formula & symmetry & case & functional & remark & surface energy per unit area [J/m^2] \\
\hline
cubic ZnNb & Fd-3m & (111) facet & r²SCAN & - & 1.70 \\
monoclinic SnCdCu2TeSe3 & Cm & (10-1) facet & r²SCAN+rVV10 & - & 0.52 \\
monoclinic Ti5HfN5 & C2/m & (20-1) facet & r²SCAN & - & 1.71 \\
BaTl8 & I4/mmm & (411) surface & r²SCAN+rVV10 & - & 0.55 \\
trigonal Al2MoTi3 & P-3m1 & (10-12) facet & r²SCAN & - & 2.27 \\
cubic ZnCa7F16 & Fm-3m & (110) facet & r²SCAN & - & 0.65 \\
cubic Ga24In7MnN32 & P-43m & (111) facet & r²SCAN & may be polar & 2.16 \\
rhombohedral RuCa3NaO6 & R-3c & (10-10) facet & r²SCAN & - & 1.30 \\
monoclinic Pb2K2Te3 & C2/c & (021) facet & r²SCAN+rVV10 & - & 0.27 \\
rhombohedral TaScC2 & R-3m & (10-14) facet & r²SCAN & - & 1.62 \\
rhombohedral AlZn4 & R-3m & (01-12) facet & r²SCAN & - & 0.72 \\
hexagonal Hf2SiC & P63/mmc & (10-10) facet & r²SCAN & - & 1.88 \\
Ni4B3 & Pnma & (001) surface, no spin & r²SCAN & - & 2.48 \\
orthorhombic Rh2Sm3Ge3 & Cmcm & (001) facet & r²SCAN & - & 1.09 \\
triclinic Zr5CrBa24O36 & P-1 & (01-1) facet & r²SCAN & may be polar & 0.72 \\
Be15InSn16P32 & P-4 & (111) surface & r²SCAN & - & 0.88 \\
ZrCu4Ag & F-43m & (210) surface & GGA-PBEsol & - & 2.03 \\
tetragonal AlAg16B15Se32 & I-4 & (101) facet & r²SCAN & perhaps lowered by a distortion & 0.28 \\
monoclinic MoTa18Ge11 & C2 & (11-2) facet & r²SCAN & - & 1.84 \\
Cd2ZnS3 & Cmc21 & (110) surface & r²SCAN+rVV10 & - & 0.57 \\
orthorhombic NiNa2F4 & Pbam & (101) facet & r²SCAN & - & 0.62 \\
orthorhombic Fe5B6 & Cmmm & (151) facet & r²SCAN+rVV10 & - & 2.41 \\
tetragonal Zn2GeSe4 & I-4 & (001) facet & r²SCAN & - & 0.50 \\
tetragonal Sn2BeMgP4 & I-4 & (101) facet & r²SCAN & - & 0.79 \\